Computed values

## Co (Fm3̄m), interstitial Br atom, ferromagnetic, under 1 bar of Br2, if no compound forms
r2SCAN on rescaled RPBE geometries results
remark: not checked against measurements; the small cell strains the interstitial, raising its energy; this functional tends to overestimate metals' moments
log₁₀ solubility of Br (Br/host atomic ratio) at 100 °C: -100.1
log₁₀ solubility of Br (Br/host atomic ratio) at 400 °C: -57.3
log₁₀ solubility of Br (Br/host atomic ratio) at 800 °C: -37.4

## Ni₂Al₃ (P3̄m1), interstitial Br atom, Br takes a site of Ni and pushes that atom out, under 1 bar each of HBr and H2, if no compound forms
RPBE on rescaled r2SCAN geometries results
remark: not checked against measurements; the lowest interstitial has a host atom off its site, which may take a high barrier to reach
log₁₀ solubility of Br (Br/host atomic ratio) at 100 °C: -55.7
log₁₀ solubility of Br (Br/host atomic ratio) at 400 °C: -32.9
log₁₀ solubility of Br (Br/host atomic ratio) at 800 °C: -22.2